DFT results

the sublimation Sn3(Me)6S3(s) → Sn3(Me)6S3(g) (molecular crystal, space group P21/c, 8 formula units per primitive cell) was studied in rev-vdW-DF2 (remark: this method missed its lab check on differences between like compounds), where its change in zero-point vibrational energy (ZPVE) upon sublimation equals -3.8 kJ/mol.

the sublimation Ag4(C10H17N2)4(s) → Ag4(C10H17N2)4(g) (C10H17N2 has SMILES CC1(C)CC2CC(C)(C)[N-]C2=N1) (molecular crystal, space group Fddd, 2 formula units per primitive cell, an ordered model of a disordered crystal) was studied in rev-vdW-DF2 (remark: this method missed its lab check on differences between like compounds), where its change in zero-point vibrational energy (ZPVE) upon sublimation equals -5.8 kJ/mol.

the vaporization of 1/2 Pt₂(CO)₂Cl₄(s) as PtCCl₂O(g) (molecular crystal, space group P42/m, 2 formula units per primitive cell) was studied in rev-vdW-DF2 (remark: this method missed its lab check on differences between like compounds), where its change in zero-point vibrational energy (ZPVE) upon sublimation equals -4.2 kJ/mol.